formula & symmetry & case & functional & remark & average electron effective mass [mₑ] \\
\hline
WMo$_2$SSe$_5$ & Cm & nanosheet, 2L & rev-vdW-DF2 & doubtful & 0.73 \\
SrSiO3 & Pna21 & - & DFT-LDA & - & 0.48 \\
K2Ir2Te3Se & Cm & - & GGA-PBEsol & doubtful & 0.25 \\
La$_4$Hf$_3$O$_{12}$ & R$\bar{3}$ & - & r²SCAN & - & 1.62 \\
Fr$_3$CsH$_4$O$_4$ & P1 & - & r²SCAN & - & 0.31 \\
Mg$_2$MnIBr$_5$ & Cm & - & rVV10 & doubtful & 2.67 \\
Ba$_3$Ca$_3$As$_4$P$_2$ & R32 & - & r²SCAN+rVV10 & - & 0.25 \\
Cs$_2$CdF$_4$ & I4/mmm & - & r²SCAN & - & 0.49 \\
InSbSe & Cm & - & r²SCAN+rVV10 & - & 0.27 \\
SrSiV$_2$O$_8$ & P$\bar{3}$ & - & GGA-PBEsol & doubtful & 3.43 \\
PbGa$_2$O$_4$ & Fd$\bar{3}$m & - & r²SCAN & - & 1.59 \\
Cu4Zn2TiGeS8 & Pm & - & WC & doubtful & 1.72 \\
CaMgAgInSe4 & I-4 & - & N12 & - & 0.18 \\
Sb4S3Te3 & Cm & - & rev-vdW-DF2 & doubtful: the gap is so narrow that the bands may be inverted & 0.18 \\
RbSnCl2I & P-1 & - & DFT-LDA & doubtful & 0.28 \\
ordered HgTe$_{0.5}$S$_{0.5}$ & P1 & - & GGA-PBEsol & - & 0.50 \\
BaAgBiTe3 & P21/m & - & HLE16 & - & 0.34 \\
CdZn$_2$Se$_2$Te & P3m1 & - & SCAN+rVV10 & - & 0.09 \\
NaICl$_2$ & P6$_3$/mmc & - & MS0 & - & 0.64 \\
CdAlCl$_4$ & P$\bar{1}$ & nanosheet, 1 layer thick & HSE06+D3 & - & 0.90 \\
ordered PbSn$_3$Se$_{2.5}$S$_{1.5}$ & Cm & - & SOGGA & - & 0.19 \\
TlNbOBr4 & C2 & sheet, 2 layers & r²SCAN+rVV10 & - & 0.63 \\
ordered Mg$_{0.5}$Cd$_{0.5}$Se$_{0.25}$Te$_{0.75}$ & Amm2 & - & PBEsol+D3(BJ) & - & 0.12 \\
ordered AlP$_{0.25}$As$_{0.75}$ & P3m1 & - & SCAN+rVV10 & - & 0.35 \\
Cs$_2$SnBr$_4$I$_2$ & I4/mmm & - & r²SCAN & - & 0.36 \\
Sr$_2$MgV$_2$O$_8$ & R$\bar{3}$m & - & r²SCAN & - & 2.10 \\
Sr4SiGe3F4 & Pm & - & TASK & - & 0.29 \\
Li2YLuS4 & I-4m2 & - & DFT-LDA & - & 0.34 \\
Zn2SnS4 & P-42m & - & SOGGA11 & - & 0.30 \\
Cs$_2$SnBrI$_3$ & Immm & - & AM05 & - & 0.16 \\
BaHBr2 & P2/m & - & r²SCAN & doubtful & 0.54 \\
GeBi$_2$S$_4$ & R$\bar{3}$m & - & rVV10 & - & 0.22 \\